With r²SCAN with HSE06 band edges, we obtain for the F(O) defect in Nb13CuO33 [C2/m, #12] (4i, frac. coords. 0.2 0 0.53, growth conditions minimizing the defect's E_form) (remark: further charges may be stable; By its imaginary polar vibration the perfect crystal would distort at 0 K, and these numbers are for the undistorted form) a ΔH_f (E_F = E_VBM + E_g/2) of -0.14 eV.
With r²SCAN with HSE06 band edges, we obtain for Mg on Sc's site in Ca2ScSbO6 [P21/c] (in the growth that favours it most) a ΔH_f (E_F = E_VBM + E_g/2) of -0.60 eV.
Calculations on the H(i) defect in barium nitride hydride [R-3m, #166] (optimal growth conditions for forming the defect) with r²SCAN with HSE06 band edges yield a ΔH_f (E_F = E_VBM + E_g/2) of -0.28 eV.
Calculations on the Al(Ti) defect in strontium titanate [R-3c, #167] (optimal growth conditions for forming the defect) with r²SCAN with HSE06 band edges (remark: further charges may be stable; By its imaginary polar vibration the perfect crystal would distort at 0 K, and these numbers are for the undistorted form) yield a ΔH_f (E_F = E_VBM + E_g/2) of -0.07 eV.
Calculations on the Al(Ti) defect in PZT 50/50 [P4mm, #99] (optimal growth conditions for forming the defect) with r²SCAN with HSE06 band edges (remark: further charges may be stable) yield a ΔH_f (E_F = E_VBM + E_g/2) of 0.26 eV.
With r²SCAN with HSE06 band edges, we obtain for Sm on Ba's site in BaSO4 [Pnma] (in the growth that favours it most) a ΔH_f (E_F = E_VBM + E_g/2) of 1.17 eV.
Calculations on the Al(Hf) defect in HfBaSi3O9 [P-6c2, #188] (optimal growth conditions for forming the defect) with r²SCAN with HSE06 band edges (remark: further charges may be stable) yield a ΔH_f (E_F = E_VBM + E_g/2) of 0.26 eV.
Calculations on the Cd(i) defect in Cd2SO6H2 [C2/c, #15] (optimal growth conditions for forming the defect) with r²SCAN with HSE06 band edges (remark: further charges may be stable) yield a ΔH_f (E_F = E_VBM + E_g/2) of 0.81 eV.
With r²SCAN with HSE06 band edges, we obtain for the Zr(Hf) defect in c-hafnium(IV) nitride (in equilibrium with the host's decomposition products) a ΔH_f (E_F = E_VBM + E_g/2) of 0.58 eV.
Calculations on the Mn(Mg) defect in Zn7MgSe8 [F-43m, #216] (optimal growth conditions for forming the defect) with r²SCAN with HSE06 band edges yield a ΔH_f (E_F = E_VBM + E_g/2) of 0.00 eV.
Calculations on Nb vacancy in Bi7Nb3O18 [P1] (site 1a at 0.43 0.96 0.41, in the growth that favours it most) with r²SCAN with HSE06 band edges (remark: further charges may be stable) yield a ΔH_f (E_F = E_VBM + E_g/2) of 2.87 eV.
With r²SCAN with HSE06 band edges, we obtain for Nb on Hf's site in Cs2HfF6 [P-3m1] (in the growth that favours it most) a ΔH_f (E_F = E_VBM + E_g/2) of -1.05 eV.
With r²SCAN with HSE06 band edges, we obtain for a substitutional vanadium impurity at the aluminum site in Al6NaRb2F21 [C2, #5] (4c site (0.19, 0.22, 0.31), most favorable growth conditions for this defect) (remark: By its imaginary polar vibration the perfect crystal would distort at 0 K, and these numbers are for the undistorted form) a ΔH_f (E_F = E_VBM + E_g/2) of 0.22 eV.
Calculations on interstitial Ta in monoclinic ZrO2 [P21/c] (in the growth that favours it most) with r²SCAN with HSE06 band edges (remark: further charges may be stable) yield a ΔH_f (E_F = E_VBM + E_g/2) of 1.16 eV.